First-principles data

* free-standing (01-11) film of 6 cation layers cut from hexagonal (P-3m1) La2O3, indexing cell 3.9 × 3.9 × 6.1 Å, surface cell 2×1, HF coverage per face: 5 per 55 Å²: r2SCAN+rVV10 (remark: not checked against measurements; sensitive to the arrangement of H) absolute vacuum-level difference between the two surfaces 0.00 eV, ΔIP vs. bare film (bulk VBM reference, mean of both surfaces) 0.75 eV
* the gas-phase ion-pair formation e⁻ + GaMe3(NHMe2) → GaMe2(NHMe2)⁺ + CH3⁻ + e⁻: PBE0-D3(BJ)//ωB97X-D3(BJ) (remark: not checked against measurements) thermochemical threshold Eth(0 K) 8.05 eV
* SiH3OCH(CH2N(CH3)2)(CH3) adsorbed on Ni/Si-terminated NiSi(010) (axes b < a < c): rev-vdW-DF2 (remark: this method missed its lab check on binding energies) G_ads (harmonic), 10 Pa, 200 °C -0.12 eV, G_ads (harmonic), 10 Pa, 300 °C 0.20 eV, G_ads (harmonic), 10 Pa, 400 °C 0.51 eV
* monoclinic ScAl7N8 (scandium aluminum nitride) (#8), Mg(Al) center, ordered-alloy cell, site 2a, N coordination number 4, mean interatomic distance to these N atoms 1.91 Å: DFT (r2SCAN) nearest-neighbor Mg-N distance (charge state 0) 2.01 angstrom, Δr(Mg) from the lattice site, q = 0 0.12 angstrom